FePd2Cu(110) (P4/mmm, No. 123), 3.8 Å film
functional: r²SCAN
magnetic moment: 1.02 μB per atom

FePdP(100) (P4/nmm, No. 129), 5.4 Å film
functional: HSE
calculated band gap: 0.00 eV

MnFe6Al5 (Cmmm, No. 65)
functional: GGA-PBEsol
calculated band gap: 0.00 eV

MgRh3Zn2O8 (R-3m, No. 166), neutral V_Rh, 28-atom cell, from the pure elements
functional: PET-OMAD-S (machine-learned potential)
formation energy: 3.03 eV

Ag3Pt4 (I4/mmm, No. 139)
functional: r²SCAN
density of states within about 0.4 eV of the Fermi level: 0.855 states/eV per atom

Y5ZrN6 (C2/m, No. 12)
functional: TASK
density of states within about 0.4 eV of the Fermi level: 0.120 states/eV per atom

Pd6SnTe2 (Cm, No. 8), Ga_Sn, 1 in 4
functional: GGA-PBEsol
density of states within about 0.4 eV of the Fermi level: 0.432 states/eV per atom

Ca2Zn3 (Immm, No. 71)
functional: HSE
formation energy: -0.24 eV per atom

SrCaAu2Zn2(11-20) (P-3m1, No. 164), 6.8 Å film
functional: HSE
remark: doubtful: it includes the strain energy of another functional's geometry
surface energy: 0.83 J/m²

RhAg2Au6 (Immm, No. 71)
functional: r²SCAN
density of states within about 0.4 eV of the Fermi level: 0.498 states/eV per atom
energy of mixing from RhAu8 and RhAg8 in the I4/mmm structure: -46.05 meV/atom

HgZn4S3Te2(11-20) (R3m, No. 160), 6.1 Å film
functional: HSE12
electron affinity: 3.47 eV

Sr2MnPt3Si4 (P-4m2, No. 115)
functional: PET-OMat-S (machine-learned potential)
formation energy: -0.78 eV per atom

CaCuSn(10-10) (P-62m, No. 189), 6.4 Å film
functional: PET-OMAD-S (machine-learned potential)
surface energy: 0.85 J/m²

YSc2In3N6 (P4/mmm), Zr substituting for Y, 1 in 4
functional: r²SCAN
remark: doubtful
calculated widest gap near the Fermi level: 0.517 eV

Li2ReO3 (R-3c, No. 167), Nb_Re, 1 in 8
functional: GGA-PBEsol
remark: doubtful
density of states within about 0.4 eV of the Fermi level: 0.241 states/eV per atom
spin polarisation near the Fermi level: -18.24 %
net spin moment of the cell: 2.026 μB
largest spin moment on one atom: 1.099 μB

CoNi3(100) (Imm2, No. 44), 6.1 Å film
functional: LDA
calculated band gap: 0.00 eV

NiSi2 (I4/mmm), Mn substituting for Ni, under -0.75% of biaxial strain in the (001) plane, 1 in 8
functional: WC
density of states within about 0.4 eV of the Fermi level: 0.240 states/eV per atom

RaWF6(11-20) (R-3m, No. 166), 7.6 Å film
functional: HSE
remark: doubtful: it includes the strain energy of another functional's geometry
surface energy: 0.22 J/m²

Pd3Ag2S (P4132), neutral S-on-Pd antisite, 24-atom cell
functional: MS-PBEl
density of states within about 0.4 eV of the Fermi level: 0.318 states/eV per atom

ordered Mg0.5Hg0.5Te(11-20) (P3m1, No. 156), 9.2 Å film
functional: GGA-PBEsol
electron affinity: 3.97 eV

HgMg2Se2Te (P3m1, No. 156)
functional: AK13
hole mass (harmonic mean over directions): 0.389 m_e

V3AlN (Cmcm, No. 63)
functional: r²SCAN
elastic Debye temperature: 555.5 K

Fr2NiCl6(110) (Fm-3m, No. 225), 7.3 Å film
functional: r²SCAN
electron affinity: 5.80 eV

ordered SnTe1.5S0.5 (Fmm2, No. 42)
functional: rVV10
bulk modulus: 28 GPa

Cu3Sn(11-20) (P63/mmc, No. 194), 11.0 Å film
functional: GGA-PBEsol
work function: 4.62 eV

CsRhSe2 (P-3m1, No. 164), neutral V_Cs, 36-atom cell, from the pure elements
functional: GGA-PBEsol
formation energy: 1.26 eV

Ag4Zn2SnSiO8 (P1, No. 1)
functional: SevenNet-0 (machine-learned potential)
bulk modulus: 81 GPa

BaLa4(101) (I4/mmm, No. 139), 7.3 Å film
functional: r2SCAN+SOC
density of states within about 0.2 eV of the Fermi level: 1.686 states/eV per atom

ordered Ge0.5Si0.5O2(001) (P-421m, No. 113), 11.2 Å film
functional: r2SCAN+D3(BJ)
ionization energy: 6.68 eV

TaPt9Ga2 (P4/mmm, No. 123), neutral V_Ga, 24-atom cell
functional: HSE
density of states within about 0.4 eV of the Fermi level: 0.454 states/eV per atom

MoRh2Co (I4/mmm), (100) surface, 7.5 Å film
functional: r2SCAN+rVV10
remark: doubtful: it includes the strain energy of another functional's geometry
surface energy: 3.24 J/m²

UCuSb2(100) (P4/nmm, No. 129), 8.6 Å film
functional: optB86b-vdW+SOC
remark: doubtful: it includes the strain energy of another functional's geometry
surface energy: 1.19 J/m²